{"formula": "Al-site-doped AlN (P63mc, [Sc]/([Sc]+[Al]) = 2.78%, N_Sc = 1.3×10²¹ cm⁻³)", "case": "periodic dopants in charge state q = 0, undoped lattice parameters from r2SCAN, w/o SOC", "xc": "HSE06 on r2SCAN geometries", "remark": "not checked against measurements", "ΔE_VBM (doped minus undoped, host cores aligned) [eV]": -0.049, "band-unfolding weight of the VBM state [%]": 99, "percentage contribution of scandium to the valence band maximum (VBM) [%]": 1.0, "doping-induced conduction band edge shift (aligned at the host cores) [eV]": 0.005, "CBM spectral weight [%]": 99, "scandium character of the conduction band edge [%]": 0.6}
{"formula": "Si3Ge (P-4m2) doped with 1.9×10²⁰ cm⁻³ phosphorus (0.521% of the Si sites)", "case": "ordered alloy, neutral-dopant supercell, site adjacent to 4 Si atoms, cell held at the pristine r2SCAN lattice, -42m point symmetry at the site, spin-orbit coupling omitted", "xc": "LAK on r2SCAN geometries", "remark": "not checked against measurements; another form is close in energy, and other methods may prefer it", "ΔE_VBM (doped minus undoped, host cores aligned) [eV]": -0.010, "band-unfolding weight of the VBM state [%]": 98, "percentage contribution of phosphorus to the valence band maximum (VBM) [%]": 0.2, "doping-induced conduction band edge shift (aligned at the host cores) [eV]": -0.015, "CBM spectral weight [%]": 100, "phosphorus character of the conduction band edge [%]": 0.4}
{"formula": "2H-MoTe2 (P63/mmc) with Ta on 2% of the Mo sites (2.6×10²⁰ cm⁻³)", "case": "bulk layered crystal, periodic array of neutral dopants, at the undoped r2SCAN+rVV10 lattice, no spin-orbit coupling", "xc": "r2SCAN on r2SCAN+rVV10 geometries", "remark": "not checked against measurements", "ΔE_VBM (doped minus undoped, host cores aligned) [eV]": 0.028, "band-unfolding weight of the VBM state [%]": 95, "percentage contribution of tantalum to the valence band maximum (VBM) [%]": 2.0, "doping-induced conduction band edge shift (aligned at the host cores) [eV]": 0.013, "CBM spectral weight [%]": 99, "tantalum character of the conduction band edge [%]": 0.4}
{"formula": "Ge_Ga-doped α-Ga2O3 (R-3c) at 3.12% Ga-site occupancy (1.3×10^21 cm^-3)", "case": "periodic dopants in charge state q = 0, undoped lattice parameters from r2SCAN, w/o SOC", "xc": "r2SCAN", "remark": "not checked against measurements", "ΔE_VBM (doped minus undoped, host cores aligned) [eV]": -0.040, "band-unfolding weight of the VBM state [%]": 98, "percentage contribution of germanium to the valence band maximum (VBM) [%]": 0.0, "doping-induced conduction band edge shift (aligned at the host cores) [eV]": -0.141, "CBM spectral weight [%]": 98, "germanium character of the conduction band edge [%]": 3.7}
{"formula": "heavily doped InGaZnO4 (R3m) in which 1.4×10²¹ antimony atoms per cm³ replace 11.1% of the zinc atoms", "case": "non-SOC calculation, crystal with distinct Ga and Zn layers, ordered array of charge-neutral dopants, local symmetry Cs, undoped lattice constants from r2SCAN", "xc": "r2SCAN", "remark": "not checked against measurements; another form is close in energy, and other methods may prefer it", "ΔE_VBM (doped minus undoped, host cores aligned) [eV]": -0.157, "band-unfolding weight of the VBM state [%]": 78, "percentage contribution of antimony to the valence band maximum (VBM) [%]": 0.3, "doping-induced conduction band edge shift (aligned at the host cores) [eV]": 0.580, "CBM spectral weight [%]": 52, "antimony character of the conduction band edge [%]": 15}
{"formula": "crystalline silicon (Fd-3m) doped to 1.5×10²¹ cm⁻³ with substitutional selenium (3.12 atomic percent)", "case": "periodic dopants in charge state q = 0, undoped lattice parameters from r2SCAN, w/o SOC", "xc": "r2SCAN", "remark": "not checked against measurements; its carriers are neither clearly free nor bound", "ΔE_VBM (doped minus undoped, host cores aligned) [eV]": -0.189, "band-unfolding weight of the VBM state [%]": 93, "percentage contribution of selenium to the valence band maximum (VBM) [%]": 3.8}
{"formula": "MgZnO2, Pmc2₁ phase, with 6.25% of Zn replaced by Ce (1.3 × 10^21 cm^-3)", "case": "ordered alloy supercell, periodic charge-neutral doping, pristine r2SCAN lattice constants, SOC not included", "xc": "r2SCAN", "remark": "not checked against measurements; dopant states pin the Fermi level, so the carrier count is an estimate", "ΔE_VBM (doped minus undoped, host cores aligned) [eV]": -0.040, "band-unfolding weight of the VBM state [%]": 89, "percentage contribution of cerium to the valence band maximum (VBM) [%]": 0.1, "VB edge exchange splitting (minority spin minus majority spin) [eV]": 0.000, "doping-induced conduction band edge shift (aligned at the host cores) [eV]": 0.029, "CBM spectral weight [%]": 90}
{"formula": "O_P-doped InAlP2 (P-4m2) at 3.12% site fraction, 6.8×10²⁰ O/cm³", "case": "ordered alloy supercell, periodic charge-neutral doping, pristine r2SCAN lattice constants, SOC not included", "xc": "TASK on r2SCAN geometries", "remark": "not checked against measurements", "ΔE_VBM (doped minus undoped, host cores aligned) [eV]": -0.055, "band-unfolding weight of the VBM state [%]": 91, "percentage contribution of oxygen to the valence band maximum (VBM) [%]": 0.7, "VB edge exchange splitting (minority spin minus majority spin) [eV]": 0.015, "doping-induced conduction band edge shift (aligned at the host cores) [eV]": 0.086, "CBM spectral weight [%]": 88}
{"formula": "anatase TiO2 (I41/amd) with H on 1.56% of the O sites (9.1×10²⁰ cm⁻³)", "case": "periodic array of neutral dopants, at the undoped r2SCAN lattice, no spin-orbit coupling", "xc": "r2SCAN", "remark": "not checked against measurements", "ΔE_VBM (doped minus undoped, host cores aligned) [eV]": -0.048, "band-unfolding weight of the VBM state [%]": 95, "percentage contribution of hydrogen to the valence band maximum (VBM) [%]": 0.0, "doping-induced conduction band edge shift (aligned at the host cores) [eV]": 0.039, "CBM spectral weight [%]": 99, "hydrogen character of the conduction band edge [%]": 0.0}
{"formula": "P63mc 4H-SiC with 0.781% substitution of C by In (3.8×10²⁰ cm⁻³)", "case": "uncharged dopants in a regular array, each on a hexagonal site next to 4 silicon atoms, r2SCAN lattice as before doping, 3m symmetry at the dopant, SOC ignored", "xc": "r2SCAN", "remark": "not checked against measurements; another form is close in energy, and other methods may prefer it", "ΔE_VBM (doped minus undoped, host cores aligned) [eV]": -0.042, "band-unfolding weight of the VBM state [%]": 88, "percentage contribution of indium to the valence band maximum (VBM) [%]": 0.2, "VB edge exchange splitting (minority spin minus majority spin) [eV]": 0.003, "doping-induced conduction band edge shift (aligned at the host cores) [eV]": 0.001, "CBM spectral weight [%]": 96}
{"formula": "Hg-doped GaAs (F-43m, 6.25% of Ga sites substituted, 1.4×10²¹ cm⁻³)", "case": "periodic dopants in charge state q = 0, undoped lattice parameters from r2SCAN, w/o SOC", "xc": "TASK on r2SCAN geometries", "remark": "not checked against measurements", "ΔE_VBM (doped minus undoped, host cores aligned) [eV]": 0.262, "band-unfolding weight of the VBM state [%]": 87, "percentage contribution of mercury to the valence band maximum (VBM) [%]": 6.6, "doping-induced conduction band edge shift (aligned at the host cores) [eV]": 0.102, "CBM spectral weight [%]": 97, "mercury character of the conduction band edge [%]": 1.6}
{"formula": "P63mc 4H-SiC with 1.56% substitution of Si by Se (7.6×10²⁰ cm⁻³)", "case": "neutral dopant in a periodic supercell, quasi-cubic site with 4 C neighbors, undoped r2SCAN lattice parameters, 3m site symmetry, without SOC", "xc": "TASK on r2SCAN geometries", "remark": "not checked against measurements; another form is close in energy, and other methods may prefer it", "ΔE_VBM (doped minus undoped, host cores aligned) [eV]": -0.024, "band-unfolding weight of the VBM state [%]": 99, "percentage contribution of selenium to the valence band maximum (VBM) [%]": 0.3, "doping-induced conduction band edge shift (aligned at the host cores) [eV]": -0.133, "CBM spectral weight [%]": 79, "selenium character of the conduction band edge [%]": 12}
{"formula": "BP (F-43m) with Se on 3.12% of the P sites (1.3×10²¹ cm⁻³)", "case": "periodic array of neutral dopants, at the undoped r2SCAN lattice, no spin-orbit coupling", "xc": "r2SCAN", "remark": "not checked against measurements", "ΔE_VBM (doped minus undoped, host cores aligned) [eV]": -0.072, "band-unfolding weight of the VBM state [%]": 99, "percentage contribution of selenium to the valence band maximum (VBM) [%]": 1.4, "doping-induced conduction band edge shift (aligned at the host cores) [eV]": -0.088, "CBM spectral weight [%]": 98, "selenium character of the conduction band edge [%]": 3.5}
{"formula": "BAs (space group F-43m) doped with 5.7×10²⁰ cm⁻³ C occupying 1.56% of the As sublattice", "case": "periodic dopants in charge state q = 0, undoped lattice parameters from r2SCAN, w/o SOC", "xc": "r2SCAN", "remark": "not checked against measurements", "ΔE_VBM (doped minus undoped, host cores aligned) [eV]": 0.042, "band-unfolding weight of the VBM state [%]": 98, "percentage contribution of carbon to the valence band maximum (VBM) [%]": 1.1, "doping-induced conduction band edge shift (aligned at the host cores) [eV]": 0.036, "CBM spectral weight [%]": 99, "carbon character of the conduction band edge [%]": 0.1}
{"formula": "Si3Ge (P-4m2) with Al on 0.521% of the Si sites (1.9×10²⁰ cm⁻³)", "case": "ordered alloy, periodic array of neutral dopants, site beside 2 Si and 2 Ge, at the undoped r2SCAN lattice, site symmetry mm2, no spin-orbit coupling", "xc": "TASK on r2SCAN geometries", "remark": "not checked against measurements; another form is close in energy, and other methods may prefer it", "ΔE_VBM (doped minus undoped, host cores aligned) [eV]": 0.045, "band-unfolding weight of the VBM state [%]": 94, "percentage contribution of aluminum to the valence band maximum (VBM) [%]": 1.0, "doping-induced conduction band edge shift (aligned at the host cores) [eV]": 0.014, "CBM spectral weight [%]": 100, "aluminum character of the conduction band edge [%]": 0.2}
{"formula": "GaP (space group F-43m) doped with 3.9×10²⁰ cm⁻³ S occupying 1.56% of the P sublattice", "case": "periodic dopants in charge state q = 0, undoped lattice parameters from r2SCAN, w/o SOC", "xc": "TASK on r2SCAN geometries", "remark": "not checked against measurements", "ΔE_VBM (doped minus undoped, host cores aligned) [eV]": -0.031, "band-unfolding weight of the VBM state [%]": 98, "percentage contribution of sulfur to the valence band maximum (VBM) [%]": 0.5, "doping-induced conduction band edge shift (aligned at the host cores) [eV]": -0.043, "CBM spectral weight [%]": 93, "sulfur character of the conduction band edge [%]": 2.4}